crystal & symmetry & case & method & median mean free path of heat carriers [nm] & thermal-conductivity-weighted median phonon group velocity [km s⁻¹] & τ$_{median}$ of heat-conducting phonons [ps] \\
\hline
ordered BaTe$_{0.2}$S$_{0.8}$ & C2/m, #12 & T/K = 300 & r2SCAN+rVV10 & 51 & 1.9 & 23 \\
spinel CdCr2S4 & Fd-3m & at 600 K & DFT-r2SCAN & 54 & 2.7 & 18 \\
Mg$_2$P$_2$Se$_6$ & C2/m, #12 & T/K = 600 & r2SCAN+rVV10 & 28 & 2.4 & 9.8 \\
KNaNbNdO$_5$ & P4/nmm, #129 & T/K = 300 & DFT-r2SCAN & 30 & 2.6 & 8.6 \\
Ba$_2$CaO$_6$Te & Fm$\bar{3}$m, #225 & T/K = 300 & DFT-r2SCAN & 8.0 & 2.8 & 3.1 \\
AuRbS & Cmcm, #63 & T/K = 300 & r2SCAN+rVV10 & 9.0 & 1.4 & 6.3 \\
ErBi2O4I & P4/mmm & at 300 K & DFT-r2SCAN & 18 & 1.9 & 10 \\
wurtzite BP & P6$_3$mc, #186 & T/K = 300 & DFT-r2SCAN & 630 & 6.6 & 90 \\
Cl$_4$CrLi & Imma, #74 & T/K = 300 & r2SCAN+U & 14 & 2.4 & 5.1 \\
Mg$_2$OSe & Pmmn, #59 & T/K = 600 & DFT-r2SCAN & 5.9 & 3.3 & 2.2 \\
Rb2Ti6O13 & C2/m & at 600 K & DFT-r2SCAN & 7.2 & 3.2 & 2.5 \\
CuSScSe & C2/m, #12 & T/K = 300 & DFT-r2SCAN & 55 & 2.5 & 19 \\
AlBeLa$_3$S$_7$ & P6$_3$, #173 & T/K = 300 & DFT-r2SCAN & 60 & 2.6 & 18 \\
Rh$_2$Te$_4$Zn & Fd$\bar{3}$m, #227 & T/K = 600 & r2SCAN+rVV10 & 65 & 2.0 & 27 \\
HfO$_4$V & C2/m, #12 & T/K = 300 & r2SCAN+U & 55 & 2.8 & 15 \\
CaAlGeF & P4/nmm & at 600 K & DFT-r2SCAN & 4.6 & 2.6 & 1.9 \\
AlB$_2$LaO$_6$ & R$\bar{3}$, #148 & T/K = 300 & DFT-r2SCAN & 10 & 3.3 & 4.0 \\
GaNbPt & F$\bar{4}$3m, #216 & T/K = 300 & DFT-r2SCAN & 80 & 2.4 & 25 \\
ordered Hf$_{0.5}$Zr$_{0.5}$O$_2$ & P$\bar{4}$m2, #115 & T/K = 300 & DFT-r2SCAN & 1.5 & 3.7 & 0.35 \\
rock salt NY & Fm$\bar{3}$m, #225 & T/K = 600 & DFT-r2SCAN & 14 & 4.1 & 3.1 \\
Cs3Nb2Cl9 & P63/mmc & at 300 K & r2SCAN+rVV10 & 14 & 1.5 & 7.5 \\
Mg$_6$MnO$_8$Zn & P4/mmm, #123 & T/K = 300 & r2SCAN+U & 160 & 5.3 & 35 \\
BaF$_6$Ge$_2$ & C2/c, #15 & T/K = 300 & DFT-r2SCAN & 7.3 & 1.7 & 4.0 \\
Cs$_2$F$_{12}$RbV$_3$ & P$\bar{1}$, #2 & T/K = 300 & r2SCAN+U & 1.3 & 1.8 & 0.65 \\